Calculated properties

Compound, Space group, Case, Method, Electron effective mass [m_e]
C5N4, R3c, under an applied pressure of 2 GPa, r2SCAN+D3(BJ), 1.72